Simulation summary

| compound | space group | functional | remark | ratio of bulk modulus to shear modulus | longitudinal speed of sound [km s⁻¹] | shear wave velocity [km s⁻¹] | mean sound velocity vm [km s⁻¹] | Debye temp. [K] | minimum phonon thermal conductivity [W/(m·K)] |
|---|---|---|---|---|---|---|---|---|---|
| CrSO4·5H2O | P-1 | r²SCAN+U+rVV10 | - | 2.46 | 5.00 | 2.56 | 2.87 | 418 | 1.3 |
| Ca2NiZn3Ga4 | P-4m2 | r2SCAN | metallic, and in good metals electrons carry most of the heat | 2.33 | 4.45 | 2.33 | 2.60 | 295 | 0.73 |
| Zr3C2N | C2/c | r2SCAN | metallic, and in good metals electrons carry most of the heat | 1.31 | 8.50 | 5.23 | 5.77 | 735 | 1.9 |
| Hf2FePdCu2Al2 | P-4m2 | r2SCAN | metallic, and in good metals electrons carry most of the heat | 2.73 | 4.82 | 2.39 | 2.68 | 324 | 0.88 |
| CsRb2K(TeO3)2 | P321 | r2SCAN | - | 2.33 | 3.00 | 1.57 | 1.76 | 182 | 0.42 |
| CaY2Pd3 | P4/mmm | r2SCAN | metallic, and in good metals electrons carry most of the heat | 2.44 | 4.10 | 2.11 | 2.36 | 253 | 0.60 |
| TaRhAu2 | Pmma | r2SCAN | metallic, and in good metals electrons carry most of the heat | 4.06 | 3.79 | 1.63 | 1.84 | 215 | 0.60 |
| SrAu6In4 | P-6 | r2SCAN | metallic, and in good metals electrons carry most of the heat | 4.38 | 2.86 | 1.20 | 1.35 | 144 | 0.37 |
| Ca3Au2Sb2 | C2/m | r²SCAN+rVV10 | metallic, and in good metals electrons carry most of the heat | 1.99 | 3.64 | 2.00 | 2.22 | 223 | 0.48 |
| PbO (lead(II) oxide) | I4/m | r²SCAN+rVV10 | - | 2.91 | 1.94 | 0.94 | 1.06 | 112 | 0.27 |
| matlockite-type barium hydride bromide | - | r²SCAN+rVV10 | - | 1.85 | 3.51 | 1.97 | 2.19 | 223 | 0.49 |
| Au2CuIn | Pmmn | r2SCAN | metallic, and in good metals electrons carry most of the heat | 7.54 | 3.20 | 1.07 | 1.22 | 142 | 0.45 |